DFT results

Crystal & Space group & Case & Functional & Result \\
\hline
Ru$_{4}$CoIr$_{7}$ & C2 & -3.6% [010] uniaxial strain & r2SCAN & N(E) within ~0.4 eV of E$_{F}$ 0.936 states/eV per atom; strain energy E$_{s}$ 37.14 meV per atom; uniaxial stress σ (positive in tension) -25.27 GPa \\
AuCuBr$_{6}$ & P$\bar{3}$ & - & PBEsol & N(E) within ~0.4 eV of E$_{F}$ 0.835 states/eV per atom; energy relative to the R$\bar{3}$ ordering 16.21 meV per atom \\
SnGe$_{3}$Pb$_{10}$ & R3m & - & PBEsol & N(E) within ~0.4 eV of E$_{F}$ 0.291 states/eV per atom \\
AuCu$_{5}$Sn$_{6}$ & C2/m & [001]–[010] shear strain: +2.25% & r2SCAN & N(E) within ~0.4 eV of E$_{F}$ 0.332 states/eV per atom \\